Within r2SCAN with HSE06 band edges, the PdSi/SiGe(110) contact is found to have a Φ_Bn of 0.85 eV and a Φ_Bp of 0.19 eV.